With r²SCAN, we obtain for Nb2P4O15 (P21) a calculated band gap of the nonpolar reference structure of 4.09 eV. Calculations on NH4MnPO4·H2O (Pmn21) with r²SCAN+U+rVV10 yield a calculated band gap of the nonpolar reference structure of 2.96 eV. Calculations on monoclinic F$_{11}$OV$_3$ (P2$_1$, No. 4) with r²SCAN+U+rVV10 yield a calculated band gap of the nonpolar reference structure of 0.47 eV. Calculations on rhombohedral Mg$_2$MnO$_6$Sn (R3, No. 146) with r²SCAN+U yield a calculated band gap of the nonpolar reference structure of 2.29 eV. With r²SCAN+U, we obtain for rhombohedral Cr$_2$MnO$_6$Sn (R3, No. 146) a calculated band gap of the nonpolar reference structure of 0.99 eV. With r²SCAN, we obtain for triclinic AsO$_7$P$_2$ (P1, No. 1) a calculated band gap of the nonpolar reference structure of 2.62 eV. Calculations on hexagonal CdK$_6$Te$_4$ (P6$_3$mc, No. 186) with r²SCAN+rVV10 yield a calculated band gap of the nonpolar reference structure of 1.26 eV. Calculations on brownmillerite Ba$_2$In$_2$O$_5$ with r²SCAN yield a calculated band gap of the nonpolar reference structure of 1.11 eV. With r²SCAN, we obtain for HfTiO4 (I41md) a calculated band gap of the nonpolar reference structure of 4.09 eV. Calculations on orthorhombic Cu$_2$O$_3$ (Fdd2, No. 43) with r²SCAN yield a calculated band gap of the nonpolar reference structure of 0.19 eV. Calculations on orthorhombic K$_2$Se$_3$ (Cmc2$_1$, No. 36) with r²SCAN+rVV10 yield a calculated band gap of the nonpolar reference structure of 0.24 eV. With r²SCAN+U, we obtain for Bi2FeGaO6 (P1) a calculated band gap of the nonpolar reference structure of 1.27 eV. With r²SCAN, we obtain for hexagonal La$_4$MnOSe$_6$ (P6$_3$mc, No. 186) a calculated band gap of the nonpolar reference structure of 0.81 eV. Calculations on NaDyNiWO6 (P21) with r²SCAN+U (remark: 4f levels left out) yield a calculated band gap of the nonpolar reference structure of 3.54 eV. With r²SCAN, we obtain for orthorhombic LiNdO$_6$Ti$_2$ (Pmc2$_1$, No. 26) (remark: 4f levels left out) a calculated band gap of the nonpolar reference structure of 2.63 eV. Calculations on WOCl4 (I4) with r²SCAN+rVV10 yield a calculated band gap of the nonpolar reference structure of 1.94 eV. Calculations on monoclinic MgO$_8$Zn$_7$ (Cm, No. 8) with r²SCAN yield a calculated band gap of the nonpolar reference structure of 1.58 eV.